First-principles data

## FrPbSb (space group C2/m), (110) surface, 8.6 Å film
optB86b-vdW results
conduction band minimum below the vacuum level: 3.2 eV

## Zn2AgSc (space group F-43m), Ag-site Mg (Mg_Ag), 1 in 8
r²SCAN+SOC results
remark: doubtful: it includes the strain energy of another functional's geometry
ΔE_sub: 0.3 eV

## AgPdRb2F6 (space group I4/mmm), Rb-site Ba (Ba_Rb), 1 in 6
vdW-DF results
remark: doubtful: it includes the strain energy of another functional's geometry
ΔE_sub: -3.4 eV

## ordered In1.5Ga0.5B2As3Sb (space group P1)
DFT (r2SCAN) results
E_f: 0.1 eV/atom

## In2Al2P3Sb (space group R3m), Te substituting for Sb, 1 in 4
DFT (PBEsol) results
average DOS within approximately ±0.4 eV of the Fermi level: 0.192 states/eV per atom

## NbLuSr2O6 double perovskite, (0 1 0) facet, 5.8 Å film
HISS results
ionization energy: 6.3 eV

## Sc2Ag3Ga2 (space group C2/m)
DFT (LDA) results
average DOS within approximately ±0.4 eV of the Fermi level: 0.551 states/eV per atom

## SnHgS2 (space group R-3m), (11-20) surface, 7.3 Å film
rMS-RPBEl results
calculated Eg^dir: 1.699 eV